single Pd adatom on a pseudomorphic Pd overlayer one atomic layer thick on Cu(111) by transition-state theory on PBEsol (remark: not checked against measurements; the adatom is metastable, as it's lower once it enters or rearranges the surface; the added element's arrangement is assumed; the prefactor is assumed, and may be tenfold off) -> adatom hop rate per path along the easy diffusion direction at 25 °C 1.5e+11 s⁻¹
Ni monomer on Ru(0001) by transition-state theory on r²SCAN+rVV10 (remark: this method missed its lab check on barriers) -> adatom hop rate per path along the easy diffusion direction at 25 °C 1.7e+08 s⁻¹, adatom hop rate per path along the easy diffusion direction at 100 °C 1.3e+09 s⁻¹, adatom hop rate per path along the easy diffusion direction at 250 °C 1.2e+10 s⁻¹, adatom hop rate per path along the easy diffusion direction at 400 °C 4.4e+10 s⁻¹